NbO2 in P63/mmc by r²SCAN+D3(BJ) => density 5.647 g/cm3, ⟨dNN⟩ 2.068 Å, a 3.006 Å, lattice constant c 18.77 Å, mean O-site bond distance (CN = 3) 2.068 Å [expt.: NbO2 (I41/a): density = 5.9 g/cm³ (X-ray)]
LiLaPd in P6̄2m, no. 189 by DFT (r2SCAN) => density 6.194 g/cm3, ⟨dNN⟩ 2.883 Å, a 7.462 Å, lattice constant c 4.207 Å, mean Li-site bond distance (CN = 12) 3.136 Å